First-principles data

| Formula | Space group | System | Method | Remark | Result |
|---|---|---|---|---|---|
| cubic indium phosphide | F-43m, No. 216 | Nb on the In site (Nb(In)), most favourable atomic arrangement for each defect charge | HSE06 | - | lowest principal elastic dipole moment at charge +1 and EF = Ev (positive sign: defect expands the lattice) -1.5 eV; intermediate principal value of the elastic dipole tensor (positive = expansive) for charge state +1, Fermi level at the VBM -1.5 eV; highest principal component of the elastic dipole tensor, P_max (charge state +1, Fermi level at the valence band maximum, positive for expansion of the host) -0.5 eV |
| 6-atom Sn nanocluster on bare Si-Co-Si-terminated CoSi2(111) | - | lowest-lying isomer found, unreacted with the support | RPBE | the same calculation in r2SCAN+rVV10 missed its lab check; a larger cell may hold a lower, longer shape | binding energy per atom relative to isolated adatoms (positive = bound) -0.53 eV; detachment energy of one atom to an isolated adatom -0.76 eV; cohesive energy per atom of the adsorbed cluster, including its bonding to the surface, vs. free atoms (positive = bound) 3.33 eV; fragmentation energy into adsorbed clusters of 4 and 2 atoms 0.30 eV; fragmentation energy into adsorbed clusters of 3 and 3 atoms 0.18 eV |
| silicon carbide (SiC) | P6_3mc, No. 186 | Li occupying an interstitial site at a (3,1)-type single Shockley fault lying in the (0001) plane, 4H polytype, Zhdanov notation read towards the Si face, charge state +1 | r²SCAN | not checked against measurements | guest–fault segregation energy from the favourable side of the polar fault, lowest site near its centre, negative if bound 0.011 eV |
| alpha-Al2O3 | R-3c | C on Al's site next to Cl on O's site, charge +1, spin 1/2, about C1 symmetry, nucleus: O with 1 C at 1.35 Å and 2 Al at 1.87 to 2.17 Å, 1.35 Å from the atom with the most spin | HSE06 | - | smallest-magnitude principal value of the ¹⁷O hyperfine tensor -12.8 MHz; intermediate-magnitude principal value of the ¹⁷O hyperfine tensor -14.2 MHz; largest-magnitude principal value of the ¹⁷O hyperfine tensor -45.4 MHz; core-polarisation term of the isotropic ¹⁷O HFCC 5.68 MHz |